First-principles data

crystal & space group & theory & remark & C11 [GPa] & C12 [GPa] & C13 [GPa] & C33 [GPa] & C44 [GPa] \\
\hline
MoAl₂ & I4/mmm, no. 139 & DFT-PBEsol & doubtful: the cell is unstable against strain in DFT & 119.4 & 208.9 & 113.0 & 216.8 & 83.29 \\
TiNbSe4 & P-4m2 & MACE-MPA-0 (machine-learned potential) & - & 93.08 & 76.48 & 49.22 & 74.93 & -36.02 \\
SmB₅P & P4mm, no. 99 & SevenNet-0 (machine-learned potential) & - & 255.8 & 34.23 & 26.29 & 53.50 & -9.41 \\
LaY2LuO6 & P3m1 & MACE-MPA-0 (machine-learned potential) & - & 208.7 & 142.0 & 94.79 & 161.0 & 73.15 \\